{"compound": "p(2×1)-O/Mo(110) (0.5 ML, threefold hollow)", "system": "surface Mo atom (bonded to 2 O and 10 Mo, and to Cl of the adsorbate; 1.1 Å below the adsorbate-free surface's top heavy atom; one of 2 alike) beside intact adsorbed TaCl5, coverage 0.89 per nm²", "method": "RPBE ΔSCF on r2SCAN+rVV10 geometries", "remark": "its lab check passed, but had no case like this; at best metastable, as a reacted form is lower", "Mo 3d5/2 core-level binding energy (CLBE, Fermi-level reference, aligned to one measured peak) [eV]": 228.26, "Mo 3d5/2 binding energy shift relative to the substrate peak [eV]": 0.36}